HSE06 predicts that Bi adsorbed on free-standing single-layer 2H-MoS2 (remark: lacks dispersion, which matters here; such sites, shapes and spins missed their lab check) has a distance from the Bi atom to its nearest neighbour, S (charge 0) of 3.79 Å, a height of the Bi atom above the sheet's outer atomic plane (charge 0) of 3.32 Å and a Bader charge of the Bi atom (charge 0) of 0.09 e.